DFT results

When a free-standing 2D crystal of InBiSb4Se6Te3 is calculated with PET-MAD-S 1.6 (machine-learned potential), the alloy formation energy referenced to the corresponding Bi2Sb4Se6Te3 and In2Sb4Se6Te3 sheets is 1.276 meV atom⁻¹.